Calculated properties

orthorhombic lithium indium disulfide
functional: r²SCAN+rVV10
energy of formation: -1.13 eV per atom